Simulation summary

## Zn3CdSeS2Te [Cm]
HSE06 results
theoretical bandgap energy: 1.72 eV

## ordered GeS1.5Se0.5 [Pm]
HSE06 results
theoretical bandgap energy: 0.84 eV